Calculated properties

r2SCAN+rVV10 gives intermetallic Ti4CoNi3 (space group Cm, monoclinic) (Cm-ordered, unlike-pair fraction 25%) a volume of 13 Å³ per atom.
HSEsol gives magnesium aluminum oxide (space group R3m, rhombohedral) (-3.6% [11-20] uniaxial strain, lateral dimensions fixed) (remark: doubtful) a hole mass (harmonic mean over directions) of 1.676 m_e.
r2SCAN predicts that intermetallic Mg4Pt2Ag (space group R-3m, rhombohedral) (ε_biax = -0.8% in the (0001) plane) has a lattice constant a of 4.475 Å, a lattice constant c of 21.52 Å, a density of 7.945 g/cm³, a mean distance to the nearest neighbour of 2.677 Å, a shortest distance from Mg to its first shell of neighbours of 2.647 Å and a longest distance from Mg to its first shell of neighbours of 3.412 Å.
r2SCAN predicts that the iridium platinum palladium silicide IrPt2PdSi4 (space group Pm, monoclinic) (ε_biax = -1% in the (010) plane) has a longest distance from Pt to its first shell of neighbours of 2.948 Å and a strain normal to the (010) plane of 1.147 %.